First-principles data

According to r2SCAN, Mo1 Pt1 Rh2 (#40) has an atomic volume of 14.4 Å³ per atom.
According to r2SCAN, As1 Sc2 Y1 (#63) has a 4p orbital population per As atom (occupied states) of 4.0 and an As 4p-band center vs. EF (occupied states) of -3.72 eV.
At the r2SCAN level, B2 Ir3 Pu1 (#191) shows a 6d orbital population per Pu atom (occupied states) of 2.4, a Pu 6d-band center vs. EF (occupied states) of -3.73 eV, a 5f orbital population per Pu atom (occupied states) of 5.4, a Pu 5f-band center vs. EF (occupied states) of -1.06 eV, a 5d orbital population per Ir atom (occupied states) of 7.8 and an Ir 5d-band center vs. EF (occupied states) of -4.11 eV.
At the r2SCAN level, Ag2 Mg4 Zn3 (#164) shows a reflectance at 450 nm of 83 %, a reflectance at 550 nm of 81 %, a reflectance at 633 nm of 79 % and a reflectance at 650 nm of 79 %.
At the r²SCAN+U+rVV10 level, Br5 Cs3 Ni1 (#12) shows a nearest-neighbour bond length d(Ni–Br) of 2.39 angstrom and a nearest-neighbour bond length d(Cs–Br) of 3.53 angstrom.
At the r2SCAN level, CaNiGeSi2 (I4mm) shows a bulk modulus K of 98 GPa.
According to r²SCAN+rVV10, Ba1 Cu1 Pr1 Te3 (#63) has an avg. Bader charge (Ba) of 1.42 e, an avg. Bader charge (Pr) of 1.75 e, an avg. Bader charge (Cu) of 0.16 e and an avg. Bader charge (Te) of -1.11 e.
According to r2SCAN, As1 Ca1 Zr1 (#139) has a bare plasma frequency ωpl of 3.46 eV, an rms Fermi velocity ⟨v_F²⟩^(1/2) of 3.94 ×10⁵ m/s, a ρλ of 18.2 ×10⁻¹⁶ Ω m², a minimum unscreened plasma frequency of 1.65 eV, a plasma frequency along the direction where it is highest of 4.07 eV and a ρλ along the most favorable axis of 13.4 ×10⁻¹⁶ Ω m².